DFT results

Formula  Symmetry  System  Method  Remark  Result  measured
Ga6Te3Se2S  -  sheet  PBE+D4  doubtful  conduction band minimum below the vacuum level 4.08 eV  -
monoclinic Na$_{2}$TaO$_{3}$  C2/m  Ca atom occupying a Na lattice site (CaNa) (site 2 of 3), 1 in 12  r2SCAN  -  substitution energy E$_{sub}$ -0.21 eV  -
alpha-Si$_{3}$N$_{4}$  -  B atom occupying a Si lattice site (BSi) (site 2 of 2), 1 in 12  PET-OMat-S+D3(BJ) (machine-learned potential)  -  substitution energy E$_{sub}$ 2.15 eV  -
GeC5  P3m1  (11-20) surface, 8.3 Å film  HSE03  -  conduction band minimum below the vacuum level 4.17 eV  -
Zr3Si3N8  Pm  -  MACE-MPA-0 (machine-learned potential)  -  Debye temperature derived from elastic moduli 374.9 K  -
Cs2I6Pd  #139  (100) surface, 13.8 Å thin film  PBEsol  -  calculated direct band gap 0.546 eV  -
CoPtPdNi  P4mm  (110) surface, 3.8 Å film  PBE  -  DOS near E$_{F}$ (about ±0.2 eV) 1.535 states/eV per atom; spin polarization near the Fermi level -77.69 %; largest local spin magnetic moment μ$_{spin}$ 2.076 μB  -
orthorhombic Fe$_{3}$CoB$_{2}$  Fmm2  -  MACE-MPA-0 (machine-learned potential)  -  lowest optical phonon frequency at Γ (imaginary shown as negative) 116.5 cm⁻¹  -
cubic PdAl$_{2}$(311) slab  Fm-3m  3.6 Å film  PBEsol  doubtful  DOS near E$_{F}$ (about ±0.2 eV) 0.704 states/eV per atom  -
monoclinic GeSn$_{2}$Si$_{3}$N$_{8}$  Pm  -  PBEsol  -  bulk modulus B$_{0}$ 171 GPa  -
tetragonal Pd$_{4}$Se(001) slab  P-42$_{1}$c  11.3 Å film  r2SCAN  -  vacuum work function 4.72 eV  -
cubic ordered Ta$_{0.5}$Nb$_{0.5}$Mn$_{2}$  F-43m  neutral Nb vacancy (VNb), 24-atom cell  r2SCAN  doubtful  net spin magnetisation per cell 17.3 μB  -
Hf5ZrN6  P-3m1  neutral Hf vacancy (site 1 of 3), 36-atom cell  r2SCAN  -  DOS near E$_{F}$ (about ±0.4 eV) 0.264 states/eV per atom  -
hexagonal Ti$_{5}$Ge$_{3}$  P6$_{3}$/mcm  neutral N in an interstitial position (N$_\text{i}$), 32-atom cell, Ge-rich  PBEsol  -  formation energy -4.12 eV  -
chalcopyrite Ga2PAs  I-42d  -  PBE+D3(BJ)  -  calculated direct band gap 1.232 eV  GaP0.5As0.5 (alloy, F-43m): smallest direct gap = 2.04 eV (polycrystal, 1e+17 carriers per cm³, 300 K, electroreflectance)
bcc W(111) slab  -  4.6 Å film  r2SCAN  doubtful  DOS near E$_{F}$ (about ±0.2 eV) 0.530 states/eV per atom  -